With r2SCAN, we obtain for a (0 0 1)-oriented Ni5 Pb2 Ti1 surface (I4/mmm) (remark: on (001), next to Pb) a barrier to splitting gaseous H2S in r2SCAN of 1.14 eV, a barrier to splitting adsorbed H2S in r2SCAN of 1.27 eV, a transition-state energy for splitting H2S in r2SCAN of 1.14 eV and an energy of H2S's fragments side by side in r2SCAN of 1.02 eV.